DFT results

PBEsol gives a neutral Ca self-interstitial in Ca₂IrO₄ [Cmmm, orthorhombic] (relative to the pure elements, supercell of 28 atoms) a defect formation enthalpy ΔHf of -3.21 eV.
BEEF-vdW predicts that a neutral Pt self-interstitial in Ba₂CaPt₇B₂ [C2/m, monoclinic] (relative to the pure elements, supercell of 36 atoms) (remark: doubtful: it includes the strain energy of another functional's geometry) has a defect formation enthalpy ΔHf of 4.24 eV.
r²SCAN+rVV10 predicts that a NaFeGe₂O₆(110) slab [C2/c, monoclinic] (13.1 Å slab) (remark: not the ground state) has an E_vac − E_VBM of 6.93 eV.
HSE06 predicts that InB4Sb5 [Cm] has an electronic density of states near the Fermi level (within about 0.4 eV) of 0.089 states/eV per atom.